VMnN$_2$Br$_2$ [P$\bar{6}$m2]; LDA; magnetic moment per atom 0.86 μB/atom
Na4CrNi3O8 [R-3m]; PBE+U; magnetic moment per atom 0.38 μB/atom
R-phase bismuth iron oxide, (0001)-plane biaxial strain: +3.6%; PBEsol; magnetic moment per atom 0.00 μB/atom [experimental value: BiFeO3 (perovskite): saturation moment per atom = 0.01 μB (in a saturating field, 5 K, weak ferromagnetism of canted antiferromagnet, epitaxial film, SQUID magnetometry)]
V2O2Se [I41md], at 4.5 GPa; rSCAN; magnetic moment per atom 0.61 μB/atom
V$_2$O$_2$Te [I4$_1$md], pressurized to 15 GPa; PBEsol; magnetic moment per atom 0.00 μB/atom
Mn$_2$RbCs$_5$O$_5$ [Cm]; PBE+U; magnetic moment per atom 0.00 μB/atom
Zr6Os6FeGa16 [Fm-3m]; PBE; magnetic moment per atom 0.02 μB/atom
HfVO4 [Cmmm], -1.5% uniaxial strain along [001]; PBE; magnetic moment per atom 0.17 μB/atom